First-principles data

compound, space group, case, functional, result, expt.
Sr2MgN6C6O6, R-3, -, HSE06 hybrid DFT, calculated bandgap energy 5.80 eV, -
monoclinic CaTlInBr4, Cm, -, GGA-PBEsol, E_form -1.39 eV per atom, -
zinc-blende CdTe, F-43m, +1% uniaxial strain along [001], MS2, calculated Eg^dir 0.999 eV, "unstrained CdTe (zincblende, F-43m): band gap 1.43 eV (298 K)"
tetragonal Ba4Mg, I4/m, -, r2SCAN meta-GGA, volume 56.2 Å³/atom, -
rhombohedral Hg5S3SeTe, R3m, -, Stillinger-Weber (force field), bulk modulus B 58 GPa, -
orthorhombic AuC2N3, Cmcm, -, GW (G₀W₀@PBE), calculated Eg^dir 4.093 eV, -
rhombohedral HfSi5C6, R3, -, evGW@r²SCAN, calculated bandgap energy 2.34 eV, -
monoclinic Pb2Nb2O7, C2/m, on the lattice of Sn2Nb2O7, LAK, calculated Eg^dir 3.142 eV, -